{"compound": "ScMnPt2", "space_group": "I4/mmm", "system": "on the lattice of TiMnPt2", "method": "PBEsol+DMFT", "largest long-lived d-shell local moment in the paramagnetic state [μ_B]": 3.718, "largest instantaneous d-shell magnetic moment [μ_B]": 3.838}
{"compound": "CeAu2Cd", "space_group": "Fm-3m", "method": "WC", "magnetic moment per atom [μ_B/atom]": 0.14}
{"compound": "Ag2Al", "space_group": "I4/mmm", "method": "optB88-vdW", "remark": "without LO-TO splitting", "top zone-centre optical mode [cm^-1]": 191}
{"compound": "CaPt2P4", "space_group": "I4/mmm", "method": "DFT-PBEsol", "mean atomic volume [Å^3/atom]": 18.6}